We ran transition-state theory on r2SCAN+rVV10 on one CO molecule in low-density amorphous form of SiO2 (diffusion bottleneck of a single cell, in an Si8O8 ring, centered 2.76 Å from the closest atom of the guest-free glass, closest contact d(C–O) = 2.85 Å) (remark: not checked against measurements; the glass is a bond-switching model; uncertain by an order of magnitude or more; a real film may be far more permeable) and found that its log10 P at 25 °C for that cell (dilute-gas permeability P in mol/(m·s·Pa)) is -12.8, its log10 P at 200 °C for that cell (dilute-gas permeability P in mol/(m·s·Pa)) is -13.3, its log10 P at 400 °C for that cell (dilute-gas permeability P in mol/(m·s·Pa)) is -13.5 and its log10 P at 900 °C for that cell (dilute-gas permeability P in mol/(m·s·Pa)) is -13.6. When 2L MoSe2 (3R, AbA/BcB) (biaxial strain of +1%, stacking sequence read from the bottom up, capital letters denote anions) is calculated with rev-vdW-DF2 (remark: not checked against measurements), the valence-band maximum (VBM) vs. vacuum above the slab is -5.314 eV and the CBM energy referenced to the top-surface vacuum level is -4.213 eV.